Simulation summary

Boltzmann equation in PET-OMat, on a structure that the potential relaxed and DFT didn't run on FeCrTeO6 (space group P42nm), temperature: 300 (remark: without scattering by spins) finished: lattice thermal conductivity along b at 300 K by the Boltzmann equation in a learned potential = 20.38 W/(m K), lattice thermal conductivity along c at 300 K by the Boltzmann equation in a learned potential = 26.64 W/(m K)